Calculations on a S substitutional on Te (STe) (4-fold site) in ClInK$_{6}$Te$_{4}$ in P6$_{3}$mc (substituted fraction x = 1/16) with HISS yield a computed largest eigenvalue gap in the neighborhood of the Fermi level of 3.247 eV and a computed HOMO-LUMO gap of 3.247 eV.
With GGA-PBEsol, we obtain for a neutral Si-on-Ge antisite (SiGe) in ordered Ge$_{0.125}$Si$_{0.875}$ in Pmma (32-atom supercell) a computed largest eigenvalue gap in the neighborhood of the Fermi level of 0.417 eV and a computed HOMO-LUMO gap of 0.417 eV.
With PBEsol+DMFT, we obtain for manganese silicide (Mn$_{13}$Si$_{3}$) in Pm-3m a max. long-lived d moment (PM state) of 2.494 Bohr magnetons and a maximum equal-time d-shell moment of 2.899 Bohr magnetons.
With r²SCAN, we obtain for a Pb substitutional on Al (PbAl) in barium aluminum oxide (Ba$_{3}$AlO$_{5}$) in I4/mcm (substituted fraction x = 1/8) an electronic DOS in a window of about ±0.4 eV centered on the Fermi energy of 0.765 states/eV per atom.
With MACE-MPA-0 (machine-learned potential), we obtain for calcium hafnium oxide (Ca$_{6}$HfO$_{8}$) in Fm-3m a Voigt–Reuss–Hill shear modulus of 68.53 GPa, a VRH Young's modulus of 168.2 GPa, an elastic modulus C$_{11}$ of 185.6 GPa, an elastic modulus C$_{12}$ of 61.54 GPa, an elastic modulus C$_{44}$ of 73.24 GPa and a ν$_{VRH}$ of 0.228.
With r²SCAN, we obtain for the neutral Pt vacancy (VPt) (5-fold site) in calcium ruthenium platinum silicide (Ca$_{2}$RuPt$_{3}$Si$_{4}$) in P-4m2 (30-atom supercell) an electronic DOS in a window of about ±0.4 eV centered on the Fermi energy of 0.343 states/eV per atom.
With BLYP, we obtain for hafnium zirconium cobalt antimonide (Hf$_{3}$Zr$_{3}$CoSb$_{2}$) in P-62m an electronic DOS in a window of about ±0.4 eV centered on the Fermi energy of 0.858 states/eV per atom.
With HSE, we obtain for hafnium molybdenum tungsten silicide (Hf$_{4}$MoWSi$_{4}$) in P4/m a Debye temperature (elastic) of 389.8 K.
Calculations on a Sn substitutional on Ga (SnGa) in zirconium gallium antimonide (Zr$_{2}$GaSb$_{3}$) in P-4m2 (substituted fraction x = 1/4) with rVV10 yield a substitutional energy of 0.38 eV.
Calculations on a Si substitutional on Ga (SiGa) (site 1 of 2) in Ga$_{2}$MnS$_{2}$Se$_{2}$ in C2 (substituted fraction x = 1/10) with r²SCAN yield an a-axis length of 7.805 Å, a b lattice parameter of 10.50 Å, a c-axis lattice parameter of 5.512 Å, an average distance from the dopant site to its 4 nearest neighbors of 2.283 Å and an atomic volume change ΔΩ/Ω$_{0}$ of -0.628 %.
Calculations on a Ru substitutional on Ag (RuAg) in silver aluminum sulfide (AgAlS$_{2}$) in P3m1 (substituted fraction x = 1/9) with GGA-PBEsol yield a total spin moment m$_{s}$ of the cell of 3 Bohr magnetons and a maximum spin magnetic moment on a single atom of 1.648 Bohr magnetons.
With PBEsol+SOC, we obtain for the Fe-Ir-Zn compound Fe$_{2}$Ir$_{3}$Zn in P4/mmm a magnetization M of 0.59 μB per atom.